{"compound": "Hf2MnCo", "space_group": "P4/mmm", "system": "(1 1 0) surface, 6.6 Å thick", "method": "LDA (VWN)", "remark": "doubtful", "density of states within about 0.2 eV of the Fermi level [states/eV per atom]": 1.565}